Calculated properties

We ran DFT-r2SCAN on the O_i–Sn_Si complex in α-quartz SiO2 (charge 0, atom: O with 1 O at 1.52 Å and 1 Sn at 1.97 Å, part of the defect) and found that its Bader charge of O (ground state) is -0.63 e and its change in the Bader charge of O (from the perfect crystal) is 0.99 e.
When a Hf_i center in monoclinic HfO2 (charge 0, atom: O with 4 Hf at 2.10 to 2.19 Å, 2.1 Å from the defect) is calculated with DFT-r2SCAN, the Bader charge of O (ground state) is -1.33 e and the change in the Bader charge of O (from the perfect crystal) is -0.04 e.
When a surface O atom (bonded to 3 Al, and to Si of the adsorbate; 0.1 Å below the adsorbate-free surface's top heavy atom; one of 3 alike) beside reacted SiF2 (split into Si (on O) and 2 × F (on Al)) on pristine α-Al2O3(0001) (coverage 0.73 per nm²) is calculated with r2SCAN on r2SCAN+rVV10 geometries (remark: other products may be lower), the Bader charge of O (ground state) is -1.69 e, the Bader charge of O (with the core hole, counting its charge) is -0.99 e and the range of the initial-state O 1s shifts over the like atoms (highest less lowest) is 0.22 eV.
When a surface O atom (bonded to 2 Ga, and to B of the adsorbate; 0.4 Å below the adsorbate-free surface's top heavy atom) beside intact adsorbed BCl3 on bare a-InGaZnO4 surface (coverage 0.86 per nm²) is calculated with r2SCAN on r2SCAN+rVV10 geometries (remark: one small patch, and a learned potential made the glass; partly dissociated, with a bond stretched by over 18%; at best metastable, as a reacted form is lower), the Bader charge of O (ground state) is -1.45 e and the Bader charge of O (with the core hole, counting its charge) is -0.87 e.